Fe₂Co₅Ge (Pbam, #55) by r2SCAN -> m(Fe) 3.01 μ_B, m(Ge) -0.04 μ_B
Gd₃Mg₃HgIn₂ (P6̄2m, #189) by r2SCAN -> ωp 1.86 eV, square root of the mean-square Fermi velocity 2.88 ×10⁵ m/s, bulk resistivity × electron mean free path 44.8 ×10⁻¹⁶ Ω m², minimum plasma frequency 1.19 eV, Drude plasma energy (maximum over directions) 2.74 eV, product of bulk resistivity and mean free path (ρ0λ) along the optimal axis 21.7 ×10⁻¹⁶ Ω m²
AlZrSbO₆ (P4₂nm, #102) by r²SCAN + spin-orbit coupling -> valence-band spin splitting Δv 0.00 meV, SOC-induced conduction-band spin splitting 0.00 meV
C₉H₁₆N₂O₃ (P1̄, #2) by r²SCAN+rVV10 -> formation energy from the elements -0.3 eV/atom
LaB₂C (Pbam, #55) by r2SCAN -> formation energy from the elements -0.5 eV/atom
PtAu₁₅ (P6̄m2, #187) by r2SCAN -> D(EF) with spin-orbit interaction 0.38 per eV per atom
CaCoGa₆ (P4/mmm, #123) by r2SCAN -> ωp 5.17 eV, square root of the mean-square Fermi velocity 7.17 ×10⁵ m/s, bulk resistivity × electron mean free path 13.8 ×10⁻¹⁶ Ω m², minimum plasma frequency 4.50 eV, Drude plasma energy (maximum over directions) 5.47 eV, product of bulk resistivity and mean free path (ρ0λ) along the optimal axis 12.2 ×10⁻¹⁶ Ω m²
NiTi2O5 (Cmcm) by r²SCAN+U -> energy separation to the next valence band of the same spin 0.43 eV